First-principles data

| Crystal | Space group | System | Method | Remark | Substitution energy E_sub [eV] |
|---|---|---|---|---|---|
| delta-Al3Ni2 | P-3m1 | Hg substituting for Al (11-fold site), 1 in 18 | LDA | doubtful: it includes the strain energy of another functional's geometry | 1.41 |
| A15 V₃Co | - | Li dopant on a Co site, 1 in 8 | r²SCAN-L | doubtful: it includes the strain energy of another functional's geometry | 2.51 |
| Ge7 Si1 | Pm, monoclinic | P dopant on a Ge site (site 7 of 7), 1 in 28 | PBEsol | - | 0.35 |
| K1 Te2 Tl1 | I4/mcm, tetragonal | Sb dopant on a Te site, 1 in 16 | optPBE-vdW | doubtful: it includes the strain energy of another functional's geometry | 1.32 |
| Ni2 Te1 Y5 | Fmmm, orthorhombic | I dopant on a Te site, 1 in 4 | SOGGA | - | 0.96 |
| As1 In7 P6 | Imm2, orthorhombic | Ge dopant on a P site (site 3 of 3), 1 in 12 | AM05 | doubtful: it includes the strain energy of another functional's geometry | 1.40 |
| Ba2 Nb1 O6 Tl1 | I4/m, tetragonal | Mg dopant on a Tl site, 1 in 4 | r2SCAN | - | -2.99 |
| Nb6WRh | Pm-3 | Mo substituting for W, 1 in 4 | HSE06 | - | -0.03 |
| Hf2 O8 Si1 Ti1 | I4̄m2, tetragonal | Bi dopant on a Ti site, 1 in 4 | AM05 | doubtful: it includes the strain energy of another functional's geometry | 7.96 |
| InSb-IV | Cmcm | P substituting for Sb (6-fold site), 1 in 12 | r2SCAN | - | 0.27 |
| Hf3 Mg1 Pd12 | P4/mmm, tetragonal | Au dopant on a Pd site (site 1 of 5), 1 in 24 | r2SCAN | - | -0.41 |
| TiAl3-type TaPd₃ | - | Ir dopant on a Ta site, 1 in 9 | PET-OMat-S (machine-learned potential) | - | 2.02 |
| Cd2 O4 Sn1 | Pbam, orthorhombic | Se dopant on an O site (5-fold site), 1 in 16 | r2SCAN | - | 3.23 |
| Ge1 Pt9 Ti2 | P4/mmm, tetragonal | Au dopant on a Pt site (site 1 of 4), 1 in 18 | MACE-MPA-0 (machine-learned potential) | - | 0.66 |
| rock-salt HfC | Fm-3m | Pd substituting for Hf, 1 in 16 | PBEsol | - | 5.43 |
| NaCl-type InTe | - | Zn dopant on an In site, 1 in 16 | PBEsol | doubtful | 0.25 |